Calculated properties

Task: estimate the transition-state theory on optB88-vdW//r2SCAN+rVV10 (no better than guessing on published processes) result for the initial uptake of MoOF4 after the inhibitor bis(dimethylamino)dimethylsilane (100 Pa; a full layer wherever it stays) on bare TiN(100) versus amorphous SiO2 with 4.1 OH per nm² (precursor at 10 Pa) (remark: r2SCAN+rVV10 missed its lab check on sticking probabilities; first steps on ideal surfaces, not a film's selectivity; one patch of a glass that a learned potential made; the slab has a lower form; this approach missed its lab check on selectivity).
Answer: decimal log of the ratio of uptake rates on TiN(100) and on SiO2 at 250 °C 6.6